{"formula": "Ba4Sc7HfZr4SbS23", "sg": "P1", "xc": "r2SCAN+rVV10", "E_f [eV/atom]": -2.09}
{"formula": "Tl4Ru4O13", "sg": "R-3m", "xc": "r2SCAN meta-GGA", "E_f [eV/atom]": -1.06}
{"formula": "rhombohedral K2Ca(SO4)2", "sg": "R-3m, no. 166", "xc": "r2SCAN meta-GGA", "E_f [eV/atom]": -2.20}
{"formula": "rhombohedral Y6TaO12", "sg": "R-3, no. 148", "xc": "r2SCAN meta-GGA", "E_f [eV/atom]": -3.65}
{"formula": "CdCl2", "sg": "Pnnm", "xc": "r2SCAN+rVV10", "E_f [eV/atom]": -1.41, "experiment": "CdCl2 (C19, R-3m): formation enthalpy = -391.5 kJ/mol, or -1.353 eV/atom (298.15 K)"}
{"formula": "hexagonal HfNi5", "sg": "P6/mmm, no. 191", "xc": "r2SCAN meta-GGA", "E_f [eV/atom]": -0.27}
{"formula": "triclinic Nd4CuAl3O12", "sg": "P-1, no. 2", "xc": "r2SCAN meta-GGA", "E_f [eV/atom]": -3.21}
{"formula": "rhombohedral Ni3CoTe8", "sg": "R-3m, no. 166", "xc": "r2SCAN meta-GGA", "E_f [eV/atom]": -0.21}
{"formula": "orthorhombic In2SiO5", "sg": "Pnnm, no. 58", "xc": "HSE06 hybrid DFT", "E_f [eV/atom]": -2.08}
{"formula": "triclinic AgMg8Cd7Te16", "sg": "P1, no. 1", "xc": "r2SCAN meta-GGA", "E_f [eV/atom]": -0.76}
{"formula": "La3Pt4", "sg": "Immm", "xc": "r2SCAN meta-GGA", "E_f [eV/atom]": -1.22}
{"formula": "rhombohedral Ta12As9S8", "sg": "R3m, no. 160", "xc": "r2SCAN meta-GGA", "E_f [eV/atom]": -0.81}
{"formula": "TlInGa2N4", "sg": "I-42m", "xc": "r2SCAN meta-GGA", "E_f [eV/atom]": -0.05}
{"formula": "ScHf2Tl2N2", "sg": "P-3m1", "xc": "r2SCAN meta-GGA", "E_f [eV/atom]": -1.14}
{"formula": "monoclinic Ba3TeO6", "sg": "P2_1/c, no. 14", "xc": "r2SCAN meta-GGA", "E_f [eV/atom]": -2.50}
{"formula": "hexagonal CuVMo2N4", "sg": "P-6m2, no. 187", "xc": "r2SCAN meta-GGA", "E_f [eV/atom]": -0.65}
{"formula": "monoclinic Li3CuGa4Si8O24", "sg": "C2, no. 5", "xc": "HSE06 hybrid DFT", "E_f [eV/atom]": -2.50}
{"formula": "triclinic Na2Al2Si2Te2Se5S", "sg": "P-1, no. 2", "xc": "r2SCAN+rVV10", "E_f [eV/atom]": -0.82}
{"formula": "10H-SiC", "sg": "P3m1, no. 156", "xc": "HSE06 hybrid DFT", "E_f [eV/atom]": -0.28, "experiment": "SiC (3C, F-43m): formation enthalpy = -62.7 kJ/mol, or -0.325 eV/atom (298 K)"}
{"formula": "monoclinic Ta20Si13", "sg": "C2/c, no. 15", "xc": "DFT (PBEsol)", "E_f [eV/atom]": -0.63}
{"formula": "Cs2H", "sg": "P-3m1", "xc": "r2SCAN+rVV10", "E_f [eV/atom]": -0.12}
{"formula": "hexagonal ZrPtGe", "sg": "P-6m2, no. 187", "xc": "r2SCAN meta-GGA", "E_f [eV/atom]": -0.70}
{"formula": "cubic Rb3TaTe4", "sg": "I-43m, no. 217", "xc": "r2SCAN+rVV10", "E_f [eV/atom]": -0.94}
{"formula": "orthorhombic Be5TiN4", "sg": "Pmma, no. 51", "xc": "r2SCAN meta-GGA", "E_f [eV/atom]": -1.22}
{"formula": "orthorhombic Na2C4H", "sg": "Pmmm, no. 47", "case": "NSP calculation", "xc": "r2SCAN+rVV10", "E_f [eV/atom]": 0.03}
{"formula": "hexagonal AlNbN2", "sg": "P6_3/mmc, no. 194", "xc": "r2SCANh", "E_f [eV/atom]": -1.43}
{"formula": "CsTi2OTe2", "sg": "P4/mmm", "xc": "DFT (PBEsol)", "E_f [eV/atom]": -1.53}
{"formula": "orthorhombic Pd22Se3", "sg": "C222, no. 21", "xc": "r2SCAN meta-GGA", "E_f [eV/atom]": -0.07}
{"formula": "trigonal V3AuC2", "sg": "P-3m1, no. 164", "case": "NSP calculation", "xc": "r2SCAN meta-GGA", "E_f [eV/atom]": -0.50}
{"formula": "MgB12H12", "sg": "R-3", "xc": "r2SCAN meta-GGA", "E_f [eV/atom]": -0.27}
{"formula": "tetragonal SrYbBe4N4", "sg": "I422, no. 97", "xc": "HSE06 hybrid DFT", "E_f [eV/atom]": -1.11}
{"formula": "Co5(TeO6)(TeO3)2", "sg": "P3", "xc": "r2SCAN+U+rVV10", "E_f [eV/atom]": -1.22}